Calculated properties

HSE run on threefold-coordinated oxygen vacancy adjacent to Sn and Sc in polar HfO2 at Δμ(O) = −2 eV finished: adiabatic detrapping energy of the first captured electron = 3.12 eV, optical detrapping energy of the first captured electron = 4.61 eV, U parameter of the defect centre = -0.279 eV
VASP (PBEsol, Makov-Payne) run on vacancy on a fourfold site next to Nb and Sr in Y2O3 at a relative chemical potential Δμ(O) of −2 eV finished: adiabatic detrapping energy of the first captured electron = 2.21 eV, relaxation energy of the first added electron = 1.07 eV, U parameter of the defect centre = 0.504 eV, BE = 0.410 eV
VASP (PBEsol, Makov-Payne) run on fourfold-coordinated vacancy adjacent to two Ti dopants in ZrO2 at Δμ(O) = −4.15 eV finished: adiabatic detrapping energy of the first captured electron = 1.13 eV, relaxation energy of the first added electron = 0.841 eV